DFT results

## hexagonal LaCo₄B (lanthanum cobalt boride) (space group P6/mmm), (112̄2) face, Co-terminated, with 2 Co beneath
r²SCAN results
mean in-plane tensile surface stress: 1.4 N/m

## orthorhombic HfWSi (hafnium tungsten silicide) (space group Pnma), (101) face, HfSi-terminated, with Hf beneath
r²SCAN results
mean in-plane tensile surface stress: 1.3 N/m

## tetragonal Ga₂SnTe (gallium tin telluride) (space group I4̄2d), (101) face, terminated by a half-occupied layer of Ga, with Te beneath
r²SCAN+rVV10 results
mean in-plane tensile surface stress: 1.4 N/m

## B1 praseodymium arsenide (100) surface, PrAs-terminated, with PrAs beneath
r²SCAN+rVV10 results
mean in-plane tensile surface stress: 1.0 N/m